Calculations on Hf2TiS2Se4 [P3m1, trigonal] (ε_biax = -4.5% in the (0001) plane) with r²SCAN+D3(BJ) yield a lowest zone-centre optic mode frequency (negative when imaginary) of 20.47 cm^-1. With PBEsol, we obtain for Cd8SeTe7 [P-4m2, tetragonal] a stiffness matrix element C13 of 36.70 GPa, a stiffness matrix element C33 of 53.54 GPa, a stiffness matrix element C44 of 19.96 GPa, a Voigt-Reuss-Hill Poisson ratio ν_VRH of 0.349, a polycrystalline longitudinal sound velocity of 3.250 km s⁻¹ and a polycrystalline shear wave velocity of 1.565 km s⁻¹.